Hg4LaCd [P4/mmm]
functional: GGA-PBEsol
near-Fermi-level density of states (DOS, window half-width ≈ 0.2 eV): 0.572 states/eV per atom
polycrystalline shear modulus in the Voigt-Reuss-Hill approximation: 7.99 GPa
E_VRH: 22.90 GPa
elastic stiffness coefficient c11: 55.52 GPa
elastic stiffness coefficient c12: 53.58 GPa
elastic stiffness coefficient c13: 56.02 GPa

CsCl-type LaAg
functional: WC
near-Fermi-level density of states (DOS, window half-width ≈ 0.2 eV): 1.081 states/eV per atom
mean Fermi velocity ⟨vF⟩: 4.677 10⁵ m/s